rev-vdW-DF2 predicts that a neutral missing Pb atom in Pb$_{3}$TeZr$_{5}$ in P6$_{3}$/mcm (supercell of 36 atoms) has an electronic DOS in a window of about ±0.4 eV centered on the Fermi energy of 0.654 states/eV per atom.
DFT (r2SCAN) gives neutral antisite Ga on the Au sublattice in Au$_{4}$Ga$_{3}$La in P4/mmm (supercell of 32 atoms) an electronic DOS in a window of about ±0.4 eV centered on the Fermi energy of 0.407 states/eV per atom.
DFT (LDA) gives S substituting for N (site 4 of 5) in In3Ga3N5As in Cm (1 in 15) an electronic DOS in a window of about ±0.4 eV centered on the Fermi energy of 0.109 states/eV per atom.
r2SCAN+rVV10 predicts that a Fe-on-W substitution (6-fold site) in NbS$_{3}$TeW in Pmm2 (dopant: Fe, 25%) has an electronic DOS in a window of about ±0.4 eV centered on the Fermi energy of 0.350 states/eV per atom.
DFT (r2SCAN) predicts that a neutral Mo vacancy (site 5 of 7) in Nb3Mo13 in Amm2 (32-atom cell) has an electronic DOS in a window of about ±0.4 eV centered on the Fermi energy of 0.594 states/eV per atom.
TM gives a N-on-C substitution (next to 3 Mo and 1 Ta) in C$_{3}$MoSiTa in P3m1 (1 out of 12) (remark: doubtful: the average over energy may be far from the value at the Fermi level itself, and can even change the other way) an electronic DOS in a window of about ±0.4 eV centered on the Fermi energy of 0.419 states/eV per atom.
MN15-L gives a Ta-on-Nb substitution in 3R-NbSe$_{2}$ in R3m (dopant: Ta, 25%) (remark: doubtful: the cells may differ in a second way, such as a distortion that only some of them made, so their differences needn't come from the stated change) an electronic DOS in a window of about ±0.4 eV centered on the Fermi energy of 0.648 states/eV per atom.
DFT (r2SCAN) predicts that ScRhPtZn in F-43m has an electronic DOS in a window of about ±0.4 eV centered on the Fermi energy of 0.413 states/eV per atom.
DFT-PBEsol gives Al$_{3}$CoRhRu in P3m1 an electronic DOS in a window of about ±0.4 eV centered on the Fermi energy of 0.315 states/eV per atom.
DFT (r2SCAN) gives a Pt-on-Ni substitution in Mo$_{7}$Ni in Im$\bar{3}$m (1 out of 4) an electronic DOS in a window of about ±0.4 eV centered on the Fermi energy of 0.863 states/eV per atom.
DFT-PBEsol predicts that a neutral Al-on-Si antisite (site 2 of 3) in Co3AlSi5 in P-1 (36-atom cell) has an electronic DOS in a window of about ±0.4 eV centered on the Fermi energy of 0.491 states/eV per atom.
vdW-DF3-opt2 predicts that a Mo-on-Ta substitution in Ge$_{2}$Si$_{2}$TaTi$_{3}$ in Pmm2 (1 out of 4) has an electronic DOS in a window of about ±0.4 eV centered on the Fermi energy of 0.590 states/eV per atom.
BLYP predicts that a Bi-on-Ir substitution in Ba$_{2}$GaIrN in P4/mmm (1 out of 6) has an electronic DOS in a window of about ±0.4 eV centered on the Fermi energy of 0.635 states/eV per atom.
DFT-PBEsol gives a neutral missing Ga atom in Fe$_{3}$Ga in Pm$\bar{3}$n (supercell of 32 atoms) an electronic DOS in a window of about ±0.4 eV centered on the Fermi energy of 0.884 states/eV per atom, a spin polarization near E$_{F}$ of -4.12 %, a total magnetic moment per cell of 51.33 Bohr magnetons and a maximum local spin moment of 2.228 Bohr magnetons.
r2SCAN+rVV10 predicts that Hf substituting for Yb in YbH2O2Cl in P21/m (25% Hf) has an electronic DOS in a window of about ±0.4 eV centered on the Fermi energy of 1.791 states/eV per atom.
WC gives Cs$_{2}$I$_{6}$Nb in Fm$\bar{3}$m an electronic DOS in a window of about ±0.4 eV centered on the Fermi energy of 0.738 states/eV per atom.